First-principles data

Q: What does EV93 give for Sc₃NiCu₂ intermetallic in No. 65?
A: The N(E) within ~0.4 eV of E_F is 0.733 states/eV per atom.

Q: What does DFT-r2SCAN give for the (010) surface of TlTaSe3 in Pnma (3.6 Å film)?
A: The surface energy is 0.2 J/m^2.

Q: What does DFT-r2SCAN give for CoNi₃Cu₄ intermetallic in No. 42?
A: The magnetization M is 0.4 Bohr magnetons per atom.

Q: What does SevenNet-0 (machine-learned potential) give for manganese vanadium boride (MnV₂B₄) in No. 44?
A: The V/N is 8 A^3/atom.

Q: What does DFT-HSE06 give for a (101)-oriented slab of Sr₂Ag intermetallic (about 10 Å thick, with barium in place of the outermost strontium)?
A: The electron work function is 2.4 eV.

Q: What does HISS give for a neutral Mg vacancy in MgLa7 in Fm-3m (32-atom cell)?
A: The N(E) within ~0.4 eV of E_F is 1.082 states/eV per atom.

Task: estimate the CAM-B3LYP result for a neutral O vacancy (next to 2 Ni and 2 Ti) in NiTi2O5 in Cmcm (48-atom cell) (remark: doubtful).
Answer: calculated widest band gap in the vicinity of the Fermi level 3.036 eV

Q: What does DFT-r2SCAN give for a (100)-oriented slab of HfZrZn₄ intermetallic (~8 Å slab cut parallel to {11-20} of the hexagonal parent structure, with Hg occupying the outermost Zn sites)?
A: The N(E) within ~0.2 eV of E_F is 0.705 states/eV per atom.

Task: estimate the rev-vdW-DF2 result for SnNa₂GeF₄Br₂ in No. 6 (remark: doubtful: it includes the strain energy of another functional's geometry).
Answer: NaSnF₂Br–NaGeF₂Br mixing energy (P21/m endmembers as reference) 3.047 meV per atom

Q: What does DFT-r2SCAN give for the (010) surface of CuSbSe in No. 62 (10.2 Å thick layer)?
A: The surface energy is 0.4 J/m^2.

Q: What does vdW-DF-cx give for the (110) surface of yttrium scandium selenide (Y₄ScSe₄) in No. 87 (6.2 Å thick layer) (remark: doubtful: it includes the strain energy of another functional's geometry)?
A: The surface energy is 1.0 J/m^2.

Q: What does PET-OMat-S (machine-learned potential) give for TiNbWAl intermetallic in No. 99?
A: The V/N is 17 A^3/atom.